DFT results

Task: estimate the DFT (r2SCAN) result for an O atom (bonded to 1 Ga and 2 Zn; 3.23 Å from the defect) at interstitial H (charge +1; as a hydroxyl; nearest metals Zn at 2.5 Å, Ga at 2.5 Å, Zn at 2.6 Å, Zn at 2.9 Å and Zn at 3.1 Å) in non-crystalline Ga-Zn oxide of metal composition Ga:Zn = 1:2 (remark: such values missed their lab check; a learned potential made the glass).
Answer: quadrupole coupling C_Q of ¹⁷O 3.37 MHz and field-gradient asymmetry η 0.32

Q: What does r²SCAN with semicore states give for an O atom (bonded to 1 In and 2 Ga at 1.80 to 2.18 Å) (the highest in coupling of 3 such) in amorphous In-Ga oxide (In:Ga = 1:5) (defect-free, quenched sample 4) (remark: such values missed their lab check; a learned potential made the glass)?
A: The quadrupole coupling C_Q of ¹⁷O is 5.31 MHz.

Q: What does DFT (r2SCAN) give for an O atom (bonded to 3 In; 3.84 Å from the defect) at an O vacancy with one H 3.2 Å away (charge -1; as H on metal; the missing O was bonded to 4 In; the metals nearest to the vacant site are In at 1.8 Å, In at 1.8 Å, In at 2.4 Å, In at 3.8 Å and In at 3.8 Å) in amorphous In-Ga oxide (In:Ga = 3:1) (remark: such values missed their lab check; a learned potential made the glass; metals trap two of the electrons, and in HSE06 such forms are almost never as stable as charge +1)?
A: The quadrupole coupling C_Q of ¹⁷O is 4.53 MHz and the field-gradient asymmetry η is 0.53.

Q: What does DFT (r2SCAN) give for an O atom (bonded to 2 Ga and 2 Zn; 3.34 Å from the defect) at an O vacancy (charge 0; the missing O was bonded to 3 Ga; nearest metals Ga at 1.6 Å, Ga at 1.7 Å, Ga at 2.3 Å, Ga at 3.2 Å and Ga at 3.3 Å) in non-crystalline Ga-Zn oxide of metal composition Ga:Zn = 5:1 (remark: such values missed their lab check; a learned potential made the glass; includes a lasting rearrangement of the glass)?
A: The quadrupole coupling C_Q of ¹⁷O is -3.50 MHz and the field-gradient asymmetry η is 0.67.